DFT results

Formula, Symmetry, System, Functional, Remark, Result
alumotantite (AlTaO4), -, "(010) surface plane, 16.9 Å thick film", HSE06@PBE, -, ionization potential 8.4 eV
(11-20) CdHgBe2S4 surface, P3m1, 9.3 Å thick film, PET-OMat-S+D3(BJ) (machine-learned potential), -, surface energy 0.2 J/m²
Fe2B, I4/mcm, "(101) surface, 6.4 Å film", PBEsol, -, net magnetic moment 1.3 μB per atom
ScInSi2O7, C2, -, PBE, doubtful: it includes the strain energy of another functional's geometry, formation energy -2.7 eV per atom